formula  space group  method  result
KPr(CO3)2  C2/c  r2SCAN  electron effective mass m* 1.40 m_0
Sr2EuMoO6  C2/m  r2SCAN  volume per atom 14 A^3/atom
BaLaAuTe2S  Cmcm  r²SCAN+rVV10  band gap pressure coefficient -23.7 meV/GPa; calculated band gap volume deformation potential 1.12 eV; calculated slope of the minimum direct gap vs. ln(V/V_0) 0.56 eV; modulus of hydrostatic compression 47.3 GPa
NbFePd6  P4/mmm  r2SCAN  formation energy per atom -0.3 eV atom⁻¹
KNaMnO2  Cccm  r²SCAN+U  bulk modulus divided by modulus of rigidity 2.01; longitudinal wave speed c_L 5.47 km/s; shear-wave speed c_s 2.99 km/s; Debye sound velocity v_D 3.34 km/s; Debye temperature (Θ_D) 399 K; amorphous limit of the lattice thermal conductivity 1.0 W/(m·K)
Ba4RuRe2O12  R-3m  r2SCAN  electron eff. mass (ab plane) 1.8 m_0; electron effective mass along the c axis 2.4 m_0
pseudowollastonite-type SrGeO3  -  r2SCAN  elastic modulus c44 53.6 GPa; elastic modulus c55 54.4 GPa; elastic modulus c66 33.3 GPa; elastic modulus c15 -0.5 GPa; elastic modulus c25 -2.6 GPa; elastic modulus c35 3.6 GPa
Ca3Mg2Rh  C2/c  r2SCAN  electric field gradient V_zz at Mg -1.16 ×10²¹ V/m²; asymmetry parameter of the electric field gradient at Mg 0.51; unsigned quadrupole coupling constant (QCC) of Mg 5.60 MHz; highest nuclear quadrupole resonance frequency of magnesium 1.61 MHz; electric field gradient V_zz at Rh 6.13 ×10²¹ V/m²; asymmetry parameter of the electric field gradient at Rh 0.85
Rb2K3BaBr6  C2/m  r²SCAN+rVV10  ρλ product along the least favorable axis 139 ×10⁻¹⁶ Ω m²
LaCoHf2N4  Cmcm  r2SCAN  mean La Bader volume 17.9 Å3; mean Co Bader volume 9.5 Å3; mean Hf Bader volume 10.8 Å3; mean N Bader volume 12.9 Å3
Hf6AuIn  Pm-3  r2SCAN  L* 85; a* (CIELAB colour) -1; b* value 8; metric chroma C*_ab 8
Cs2TlPuBr6  Pmmn  r²SCAN+U  formation energy per atom -1.8 eV atom⁻¹